(110) half-Heusler NiLuSb surface, film thickness 6.6 Å | MACE-MPA-0 (machine-learned potential) | surface formation energy: 1.1 J m-2
(100) ZnSrNF surface (#129), film thickness 3.7 Å | DFT-r2SCAN (remark: doubtful: it includes the strain energy of another functional's geometry) | surface formation energy: 0.8 J m-2
(11-20) ordered Mg0.5Cd0.5S surface (#156), film thickness 4.1 Å | PET-OMat-S (machine-learned potential) | surface formation energy: 0.4 J m-2
(11-20) rhombohedral Bi surface, film thickness 13.7 Å | DFT-PBE | surface formation energy: 0.4 J m-2; vs measured: Bi (phase not stated): mean surface energy 0.55 J/m² (523 K, approximate value)
CuInSSe (R3m), (11-20) surface, 6.0 Å film | PET-MAD-S 1.6 (machine-learned potential) | surface formation energy: 0.4 J m-2
(100) PNbS4 surface (#82), film thickness 8.4 Å | SevenNet-l3i5 (machine-learned potential) (remark: doubtful: the cells may differ in a second way, such as a distortion that only some of them made, so their differences needn't come from the stated change) | surface formation energy: 0.4 J m-2
(110) B2 MnNi surface (#221), film thickness 12.2 Å | SevenNet-0 (machine-learned potential) | surface formation energy: 1.5 J m-2
SnSi2 (I41/amd), (110) surface, 7.0 Å film | DFT (LDA) | surface formation energy: 1.1 J m-2
(0001) α-Co surface (#194), film thickness 15.9 Å | EAM (force field) | surface formation energy: 2.3 J m-2; vs measured: Co (β (HCP), P63/mmc): mean surface energy 2.1 J/m²
(010) RuTiO4 surface (#65), film thickness 13.3 Å | SevenNet-0 (machine-learned potential) | surface formation energy: 0.6 J m-2
HfVO4 (P21/c), (001) surface, 15.3 Å film | PET-OMat-S (machine-learned potential) | surface formation energy: 1.1 J m-2
(010) AlBN2 surface (#8), film thickness 6.8 Å | optB88-vdW (remark: doubtful: it includes the strain energy of another functional's geometry) | surface formation energy: 1.7 J m-2
(100) Al2NiCo surface (#51), film thickness 8.1 Å | DFT-PBEsol | surface formation energy: 2.0 J m-2
C49 TiSi2 (Cmcm), (001) surface, 12.5 Å film | PET-OMat-S (machine-learned potential) | surface formation energy: 1.6 J m-2
(001) TaAlO4 surface (#12), film thickness 18.6 Å | MACE-MPA-0 (machine-learned potential) | surface formation energy: 0.8 J m-2
(11-20) YLaO3 surface (#156), film thickness 9.5 Å | MACE-MPA-0 (machine-learned potential) | surface formation energy: 1.1 J m-2
(110) cubic AlSb surface, film thickness 4.4 Å | DFT-PBEsol | surface formation energy: 0.5 J m-2
(100) W3Ge2Si4 surface (#42), film thickness 9.2 Å | DFT-PBEsol | surface formation energy: 2.3 J m-2
(110) rock-salt CdO surface, film thickness 6.8 Å | DFT-PBEsol (remark: doubtful: it includes the strain energy of another functional's geometry) | surface formation energy: 1.3 J m-2; vs measured: CdO (Fm-3m): mean surface energy 0.5 J/m² (rough surface enthalpy from heat of dissolution of powder, heat of solution calorimetry)
(101) AuNa2 surface (#140), film thickness 6.6 Å | SevenNet-l3i5 (machine-learned potential) | surface formation energy: 0.2 J m-2
InGaS3 (Cm), (010) surface, 7.7 Å film | PBE+D3(BJ) (remark: doubtful: it includes the strain energy of another functional's geometry) | surface formation energy: 0.5 J m-2
(11-20) MoP surface (#187), film thickness 6.4 Å | DFT-PBEsol | surface formation energy: 2.7 J m-2
(110) GaSb surface (#123), film thickness 11.6 Å | DFT-PBEsol (remark: doubtful: it includes the strain energy of another functional's geometry) | surface formation energy: 0.5 J m-2
(11-20) ZnK4P2 surface (#166), film thickness 11.3 Å | DFT-PBE | surface formation energy: 0.3 J m-2